| Formula | Space group | Case | Method | Remark | Hall carrier concentration n_H at 295 K (from the magnitude of the mean R_H) [×10²² cm⁻³] | 295 K Hall mobility per nm of MFP [cm2/V·s] |
|---|---|---|---|---|---|---|
| GaY₃C | No. 221 | at the r2SCAN equilibrium geometry | r²SCAN + Boltzmann transport with a constant mean free path | this method missed its lab check; its Fermi surface is small, so slight doping could change this greatly | 0.0335 | 6.27 |
| SnAuNa | No. 62 | r2SCAN-optimized geometry with lattice parameters b < a < c | HSE06 + Boltzmann transport with a constant mean free path | the same calculation in r2SCAN missed its lab check | 2.21 | 1.12 |
| In₂Li₃ | No. 166 | at the r2SCAN equilibrium geometry | r²SCAN + SOC + Boltzmann transport with a constant mean free path | the same calculation in r2SCAN missed its lab check | 1.73 | 2.07 |
| CsCl-type TlMg | - | at the r2SCAN equilibrium geometry | PBEsol + Boltzmann transport with a constant mean free path | the same calculation in r2SCAN missed its lab check | 8.62 | 0.823 |